## actinium tantalum oxide (AcTa2O6) in P4/mmm
r2SCAN+rVV10 results
density ρ: 8.93 g/cc
energy above the lowest-energy combination of other phases: 54 meV atom⁻¹
cohesive energy per atom: 7.50 eV atom⁻¹
density of states at the Fermi level: 0.19 per eV per atom

## GaAlF6 in R-3, temperature: 300
Boltzmann equation in r2SCAN results
lattice thermal conductivity (κxx + κyy + κzz)/3 at 300 K in r2SCAN: 12.6 W/(m·K)
r2SCAN BTE phonon thermal conductivity κph in the direction of poorest heat conduction at 300 K: 11.09 W/(m·K)
κL,max/κL,min at 300 K (r2SCAN, BTE): 1.41
average relative linewidth ⟨Γ/ω⟩ at 300 K from the r2SCAN phonon Boltzmann equation: 1.45 %
coherence fraction κC/(κP + κC) at 300 K from r2SCAN BTE calculations: 2.87 %